AgKBrI (R3m) by DFT (PBE) -> mass density 4.342 g/cm³, mean NN distance 3.099 Å, lattice parameter a 4.601 Å, c lattice constant 22.14 Å, average of the 6 shortest interatomic distances from the K site 3.414 Å
ScGaBN3 (P3m1) by DFT (PBE) -> mass density 4.286 g/cm³, mean NN distance 1.791 Å, lattice parameter a 3.128 Å, c lattice constant 15.32 Å, average of the 4 shortest interatomic distances from the Sc site 2.034 Å
Pd2CoSi6 (Immm) by DFT (PBE) -> mass density 5.392 g/cm³, mean NN distance 2.372 Å, lattice parameter a 3.907 Å, b-axis lattice constant 5.861 Å, c lattice constant 11.84 Å, average of the 8 shortest interatomic distances from the Pd site 2.508 Å
cubic CsO4Cl, -0.5% uniaxial strain along [110] by DFT (PBE) -> mass density 2.925 g/cm³, mean NN distance 1.790 Å, d_min(Cl–first shell) 1.466 Å, longest Cl bond length in the first coordination shell 1.467 Å; vs measured: unstrained CsO4Cl (Pnma): density = 3.33 g/cm³ (277 K)
InBAsBi (R3m) by PBE+D3(BJ) -> mass density 7.765 g/cm³, mean NN distance 2.334 Å, lattice parameter a 3.354 Å, c lattice constant 26.98 Å, average distance from the Bi site to its first coordination shell 2.456 Å
HgSnSTe (Pmn21) by rev-vdW-DF2 -> mass density 6.472 g/cm³, mean NN distance 2.737 Å, lattice parameter a 4.259 Å, b-axis lattice constant 11.82 Å, c lattice constant 4.882 Å, average of the 3 shortest interatomic distances from the Hg site 2.541 Å
CdFeCs2C6N6 (Fm-3m), -2.4% biaxial strain in the (001) plane by DFT (PBE) -> mass density 3.196 g/cm³, mean NN distance 1.608 Å, d_min(Cs–first shell) 3.744 Å, longest Cs bond length in the first coordination shell 3.894 Å, ε_⊥ (normal to the (001) plane) 1.861 %
Co2PdPtSi4 (Pm) by DFT (PBE) -> mass density 8.181 g/cm³, mean NN distance 2.335 Å, lattice parameter a 5.343 Å, b-axis lattice constant 3.383 Å, c lattice constant 5.972 Å, β angle of the conventional unit cell 90.05 °
CuRu3 (P-6m2) by DFT (PBEsol) -> mass density 11.67 g/cm³, mean NN distance 2.601 Å, lattice parameter a 2.671 Å, c lattice constant 8.449 Å, average of the 12 shortest interatomic distances from the Ru site 2.638 Å
VZr2HfSe8 (P3m1) by rev-vdW-DF2 -> mass density 6.100 g/cm³, mean NN distance 2.646 Å, lattice parameter a 3.683 Å, c lattice constant 24.19 Å, average of the 3 shortest interatomic distances from the Se site 2.646 Å
MnLiAs (P4/nmm) by DFT (PBEsol) -> mass density 4.887 g/cm³, mean NN distance 2.515 Å, lattice parameter a 3.827 Å, c lattice constant 6.346 Å, average of the 13 shortest interatomic distances from the Li site 2.987 Å; vs measured: MnLiAs (LiMnP type, P4/nmm): density = 4.02 g/cm³ (measured density)
V3NbS4Se4 (P3m1) by PBE+D3(BJ) -> mass density 5.180 g/cm³, mean NN distance 2.432 Å, lattice parameter a 3.260 Å, c lattice constant 24.02 Å, average of the 6 shortest interatomic distances from the V site 2.441 Å
Y2InGaAs4 (P4/mmm) by r2SCAN meta-GGA -> mass density 5.820 g/cm³, mean NN distance 2.850 Å, lattice parameter a 4.031 Å, c lattice constant 11.62 Å, average of the 6 shortest interatomic distances from the Y site 2.869 Å
IrPdSi2 (Pmn21) by DFT (PBE) -> mass density 9.991 g/cm³, mean NN distance 2.412 Å, lattice parameter a 3.529 Å, b-axis lattice constant 5.480 Å, c lattice constant 6.099 Å, average of the 10 shortest interatomic distances from the Ir site 2.657 Å
Be2KBO3Cl2 (R32) by DFT (PBE) -> mass density 2.048 g/cm³, mean NN distance 1.792 Å, lattice parameter a 4.485 Å, c lattice constant 26.09 Å, average distance from the Cl site to its first coordination shell 2.104 Å
SiGeO4 (Pnc2) by DFT (PBE) -> mass density 5.242 g/cm³, mean NN distance 1.798 Å, lattice parameter a 4.688 Å, b-axis lattice constant 4.246 Å, c lattice constant 5.242 Å, average of the 6 shortest interatomic distances from the Si site 1.821 Å
ReO3-type tungstic oxide, +0.75% biaxial strain in the (110) plane by DFT (PBEsol) -> mass density 6.946 g/cm³, mean NN distance 1.905 Å, d_min(W–first shell) 1.902 Å, longest W bond length in the first coordination shell 1.915 Å, ε_⊥ (normal to the (110) plane) -0.578 %; vs measured: unstrained WO3 (monoclinic, P21/c): density = 7.2 g/cm³
Ge2SbInTe5 (P3m1) by rVV10 -> mass density 6.062 g/cm³, mean NN distance 3.010 Å, lattice parameter a 4.343 Å, c lattice constant 17.10 Å, average of the 3 shortest interatomic distances from the In site 2.952 Å; vs measured: Ge2SbInTe5 (trigonal, P-3m1): density = 6.4356 g/cm³ (X-ray density from lattice parameters)
AlW (P-6m2) by DFT (PBE) -> mass density 11.17 g/cm³, mean NN distance 2.768 Å, lattice parameter a 2.852 Å, c lattice constant 4.449 Å, average of the 12 shortest interatomic distances from the W site 2.810 Å
Nb2Se5 (Pbam), at 2 GPa by DFT (PBEsol) -> mass density 5.220 g/cm³, mean NN distance 2.444 Å, minimum Nb–neighbor distance d_min 2.432 Å
NbN (P-62m) by DFT (PBEsol) -> mass density 7.904 g/cm³, mean NN distance 2.074 Å, lattice parameter a 5.188 Å, c lattice constant 2.890 Å, average distance from the Nb site to its first coordination shell 2.131 Å; vs measured: NbN (NaCl type, Fm-3m): density = 8.4 g/cm³
Sn2SbNbO6 (P4/mmm) by DFT (PBE) -> mass density 6.345 g/cm³, mean NN distance 2.215 Å, lattice parameter a 4.149 Å, c lattice constant 8.332 Å, average of the 6 shortest interatomic distances from the Sb site 2.115 Å
CSi3 (P21/m) by r2SCAN meta-GGA -> mass density 2.640 g/cm³, mean NN distance 1.998 Å, lattice parameter a 6.079 Å, b-axis lattice constant 3.498 Å, c lattice constant 11.39 Å, β angle of the conventional unit cell 91.35 °
Hg4TeSe3 (P-43m), +2% biaxial strain in the (001) plane by DFT (PBEsol) -> mass density 7.904 g/cm³, mean NN distance 2.698 Å, d_min(Se–first shell) 2.683 Å, longest Se bond length in the first coordination shell 2.687 Å, ε_⊥ (normal to the (001) plane) -3.041 %